MoO2(acac)2 adsorbed on Mo(110) precovered with 9.1 O per nm², 1.75 nm² cell, acac: acetylacetonate | rev-vdW-DF2 (remark: this method missed its lab check on clean surfaces) | adsorption energy ΔE_ads (exothermic negative): -5.11 eV
clean (111) facet of bixbyite-structured Y2O3, C atom (in C5H7O2; bonded to 3 H and C; one of 2 alike) of reacted acetylacetone (enol) (split into C5H7O2 (on Y) and H (on O)), coverage = 0.52/nm2 | PBEsol ΔSCF on r2SCAN+rVV10 geometries (remark: not checked against measurements; other products may be lower) | core-level C 1s binding-energy shift relative to C bonded to 3 H and C in gaseous Hacac, a mean over 2 such atoms: -0.72 eV
anatase polymorph of TiO2 doped substitutionally with 1 Pb (for Ti) and interstitially with 2 H per 16 formula units, lowest in energy of the arrangements tried, relaxed to σij = 0, C2 space group, ideal anatase frame with a ≤ b, one domain, fixed-strain response at 0 K | DFT (PBEsol) (remark: the same calculation in r2SCAN+rVV10 missed its lab check) | average total (electronic + ionic) dielectric constant: 40.9 | a-axis static dielectric constant: 46.2 | static dielectric constant along b: 46.2 | c-axis static dielectric constant: 30.3
bilayer of ZrSSe (S-Zr-Se from the bottom) on ZrSSe (Se-Zr-S from the bottom) sliding from AcB CaB to AcB AbC stacking, site order: bottom to top, uppercase = anion | optB86b-vdW (remark: not checked against measurements; sensitive to the choice of valence shells) | line energy of a shear domain wall in the Frenkel-Kontorova model: 0.605 eV/nm | Frenkel-Kontorova tensile soliton energy: 0.958 eV/nm | tensile domain wall width (Frenkel-Kontorova model): 7.18 nm
amorphous In-Zn oxide (In:Zn = 5:1), O atom (neighbours In at 2.15 Å (which has 5 O), In at 2.24 Å (6 O), In at 2.37 Å (4 O), In at 2.45 Å (6 O); 3.46 Å from the defect) at an O vacancy holding one H (charge -1; as H on metal; the missing O was bonded to 3 In; nearest metals In at 1.7 Å, In at 1.9 Å, In at 2.3 Å, Zn at 3.0 Å and In at 3.8 Å) | r2SCAN ΔSCF (remark: not checked against measurements; a learned potential made the glass; it may ionize in a larger cell; metals trap two of the electrons, and in HSE06 such forms are almost never as stable as charge +1; without the cell's charged background, about 0.2 eV higher per unit of positive charge) | O 1s core-level shift (CLS) from the mean O binding energy in the pristine film: -0.34 eV
SiCl4 adsorbed on Ni/Si-terminated NiSi(111) precovered with 1.7 CH2CHCH2 per nm², 1.16 nm² cell | optB88-vdW//rev-vdW-DF2 (remark: the same calculation in rev-vdW-DF2 missed its lab check on clean surfaces) | adsorption energy ΔE_ads (exothermic negative): -0.60 eV | change in adsorption energy relative to the clean surface (positive = weaker binding): -0.08 eV
Sn atom inserted into amorphous Ta2N, initial guess: largest voids, structure relaxed, mean across sites | RPBE on r2SCAN geometries (remark: the same calculation in r2SCAN missed its lab check; a learned potential made the glass; an estimate, as the glass settled further at some sites; single hops understate the barrier to diffusion) | solution energy at the saddle point of the lowest-barrier hop, relative to bulk Sn: 3.23 eV
monoclinic ZrO2, C dopant on an O site complexed with a Ta dopant on a Zr site (C_O–Ta_Zr), charge 0, spin 1/2, on the O site with 4 Zr at a mean 2.21 Å, about C1 symmetry, nucleus: O with 3 Zr at 2.05 to 2.18 Å, 2.95 Å from the atom with the most spin | r2SCAN on HSE06 geometries (remark: this charge is never the stable one; in a test radical the isotropic part was over 25% off the all-electron value) | isotropic ¹⁷O hyperfine constant A_iso: -8.09 MHz | anisotropic part b of the ¹⁷O hyperfine interaction (A∥ = a_iso + 2b): -3.79 MHz
amorphous oxide with a metal composition of In:Ga:Zn = 1:2:1, Ga atom (bonded to 5 O; to 4 O without the defect; 2.64 Å from the defect) at interstitial H (charge -1; as a hydroxyl; nearest metals Zn at 2.5 Å, Ga at 2.5 Å, Ga at 2.6 Å, Zn at 2.9 Å and Ga at 3.1 Å) | r2SCAN meta-GGA (remark: such values missed their lab check; a learned potential made the glass; it may ionize in a larger cell; metals trap two of the electrons, and in HSE06 such forms are almost never as stable as charge +1; includes a lasting rearrangement of the glass) | nuclear quadrupole coupling constant C_Q of ⁷¹Ga: 8.0 MHz | quadrupolar asymmetry parameter ηQ: 0.33
wurtzite AlN in P63mc, Hf dopant on an Al site complexed with a vacancy on the Al sublattice (Hf_Al–V_Al), charge +1, spin 3/2, about Cs symmetry, nucleus: Al with 4 N at 1.85 to 1.89 Å, 3.82 Å from the atom with the most spin, mean of 2 alike | DD-PBE0 on HSE06 geometries (remark: the ground state is unsure; the isotropic part lacks core polarization) | isotropic hyperfine parameter a for ²⁷Al: -8.61 MHz | ²⁷Al anisotropic hyperfine constant b (A∥ = a + 2b): 0.49 MHz
a free-standing (101) film of 6 cation layers cut from anatase (I41/amd) TiO2, 2×1 cell, bare, doped with 1 Ta for Ti and 1 N for O per 39 Å² cell, dopants in the middle layers | r2SCAN+rVV10 (remark: not checked against measurements) | average bond-vector distortion on doping, cation layer 1 from the surface, two-face average: 0.01 Å | average bond-vector distortion on doping, cation layer 2 from the surface, two-face average: 0.02 Å | average bond-vector distortion on doping, cation layer 3 from the surface, two-face average: 0.06 Å
Nb at the Σ5 (001) twist GB in fcc Rh, one segregated atom for every 0.72 nm² of boundary | RPBE (remark: only its sign in r2SCAN was checked against measurements) | solute-induced change in the work of separation per solute atom in the Rice-Wang model, lowest-energy site on either fracture surface (negative = embrittling): -0.21 eV
4H-SiC, vanadium dopant on a Si site, 4H polytype, charge 0, spin 1/2, on the quasi-cubic site of Si, about Cs symmetry, nucleus: C with 3 Si at 1.86 to 1.89 Å and 1 V at 1.95 Å, 1.95 Å from the atom with the most spin, mean of 3 alike | PBEsol on HSE06 geometries (remark: a mean over unlike nuclei or directions; not a gapped ground state in this method) | isotropic ¹³C hyperfine coupling constant: -14.3 MHz | dipolar part of the ¹³C hyperfine interaction, (A∥ − A_iso)/2: 0.38 MHz | atomic spin population (Voronoi partitioning): -0.004 electrons
ordered Hf0.5Zr0.5O2 in Pc, Sc dopant on a Hf site complexed with a H interstitial defect (Sc_Hf–H_i), polar orthorhombic phase, Hf and Zr in alternate (001) planes, charge +1, spin 1/2, about C1 symmetry, nucleus: Hf with 7 O at 2.02 to 2.26 Å, 2.26 Å from the atom with the most spin | r2SCAN on HSE06 geometries (remark: the isotropic part lacks core polarization) | ¹⁷⁷Hf Fermi contact hyperfine interaction: -14.6 MHz | ¹⁷⁷Hf anisotropic hyperfine parameter b (A∥ = a + 2b): -0.49 MHz
aqueous-phase oxidation of the germanium–silicon bond in GeH(SiH3)2-SiH3 (a model cluster for SiGe) using H2O2 as the oxidant along with HCl, 3 additional explicit water molecules, 1 M preassociated etchant, single-step oxidation | ωB97M-V/SMD//B3LYP-D4 (remark: this method missed its lab check) | ΔE_elec of the reactant complex vs. separated reactants: -19.2 kJ/mol | electronic energy of the transition state relative to the separated reactants (Ge-O forms, Si-O forms, Ge-Si breaks, O-O breaks and 2 H transfers): 87.2 kJ/mol | relative electronic energy of the product complex (separated reactants set to zero): -465.1 kJ/mol
gaseous iPr-amd, name: the neutral radical of the N,N'-diisopropylacetamidinato ligand | binary-encounter-Bethe (BEB) theory on G0W0 levels//ωB97X-D3(BJ) (remark: not checked against measurements) | Maxwell-averaged electron ionisation rate coefficient ⟨σv⟩ at Te = 2 eV: 5.4e-16 m³/s | Maxwell-averaged electron ionisation rate coefficient ⟨σv⟩ at Te = 3 eV: 4.7e-15 m³/s | Maxwell-averaged electron ionisation rate coefficient ⟨σv⟩ at Te = 5 eV: 3.3e-14 m³/s | Maxwell-averaged electron ionisation rate coefficient ⟨σv⟩ at Te = 10 eV: 1.8e-13 m³/s
gaseous MoCl4(NCMe)2, name: bis(acetonitrile)tetrachloromolybdenum | G0W0@ωB97X-D3(BJ)//ωB97X-D3(BJ) (remark: not checked against measurements) | IE of occupied level 7, numbered from the top with degenerate levels merged: 11.2 eV | IE of occupied level 8, numbered from the top with degenerate levels merged: 12.0 eV | IE of occupied level 9, numbered from the top with degenerate levels merged: 12.5 eV | IE of occupied level 10, numbered from the top with degenerate levels merged: 12.6 eV | IE of occupied level 11, numbered from the top with degenerate levels merged: 12.8 eV | IE of occupied level 12, numbered from the top with degenerate levels merged: 13.9 eV
amorphous In-Ga oxide (In:Ga = 1:1), Ga atom (bonded to 5 O; 3.03 Å from the defect) at interstitial H (charge -1; as a hydroxyl; nearest metals Ga at 2.4 Å, In at 2.7 Å, In at 2.8 Å, Ga at 3.0 Å and Ga at 3.1 Å) | r2SCAN meta-GGA (remark: such values missed their lab check; a learned potential made the glass; it may ionize in a larger cell; metals trap two of the electrons, and in HSE06 such forms are almost never as stable as charge +1) | nuclear quadrupole coupling constant C_Q of ⁷¹Ga: 20.4 MHz | quadrupolar asymmetry parameter ηQ: 0.50
amorphous oxide with a metal composition of In:Ga:Zn = 2:3:1, In atom (bonded to 6 O; 2.78 Å from the defect) at interstitial H (charge -1; as a hydroxyl; nearest metals Zn at 2.2 Å, In at 2.4 Å, In at 2.6 Å, In at 2.8 Å and Ga at 3.3 Å) | HSE06 on r2SCAN geometries (remark: such values missed their lab check, which had only other elements; a learned potential made the glass; metals trap two of the electrons, and in HSE06 such forms are almost never as stable as charge +1) | C_Q(¹¹⁵In): -401 MHz
atomic O adsorbed on Ir(111) precovered with 1.9 (Cp) per nm², 1.61 nm² cell | RPBE//rev-vdW-DF2 (remark: the same calculation in rev-vdW-DF2 missed its lab check on clean surfaces; the layer has a lower arrangement that the search missed; the clean surface's cell may differ in width) | change in adsorption energy relative to the clean surface (positive = weaker binding): 0.08 eV
ZrSi2 in Cmcm, H interstitial defect complexed with a vacancy on the Zr sublattice (H_i–V_Zr) | r2SCAN + defect scattering theory (remark: not checked against measurements) | Δρ0,avg/c in the dilute limit: 36.7 μΩ cm per at.% | a-axis residual resistivity per atomic percent in the dilute limit: 26.0 μΩ cm per at.% | b-axis residual resistivity per atomic percent in the dilute limit: 60.5 μΩ cm per at.% | Δρ0,c per at.% in the dilute limit: 23.5 μΩ cm per at.%
gas-phase ligand exchange GaF3 + Si(CH3)3(N(CH3)2) → Ga(N(CH3)2)F2 + SiF(CH3)3 | r2SCAN-D4//ωB97X-D3(BJ) (remark: not checked against measurements) | enthalpy of reaction at 298 K: -78.5 kJ/mol
amorphous oxide with a metal composition of In:Ga:Zn = 1:4:1, O atom (of a hydroxyl; neighbours Ga at 1.89 Å (which has 4 O), In at 2.35 Å (6 O), Zn at 2.38 Å (5 O); H at 0.970 Å; 0.97 Å from the defect) at interstitial H (charge +1; as a hydroxyl; nearest metals Ga at 2.4 Å, In at 2.7 Å, Ga at 3.0 Å, Zn at 3.1 Å and Ga at 3.4 Å) | r2SCAN with half a core hole (remark: such values missed their lab check; a learned potential made the glass) | oxygen K-edge absorption threshold shift ΔE relative to the same atom in the absence of the defect: 2.54 eV | E_centroid(with defect) − E_centroid(without defect) for the same atom's O K-edge absorption: 1.31 eV
rock-salt MgO, Ni dopant on a Mg site (Ni_Mg), charge +1, spin 1/2, about D4h symmetry, nucleus: O with 1 Ni at 1.95 Å and 5 Mg at 2.11 to 2.31 Å, 1.95 Å from the atom with the most spin, mean of 4 alike | HSE06 hybrid DFT | ¹⁷O principal hyperfine coupling constant (smallest in magnitude): -2.67 MHz | ¹⁷O HFC principal value Aii (second largest in magnitude): -11.2 MHz | ¹⁷O A-tensor eigenvalue of largest magnitude: -11.3 MHz | core-polarization contribution to the ¹⁷O isotropic hyperfine coupling constant: -3.89 MHz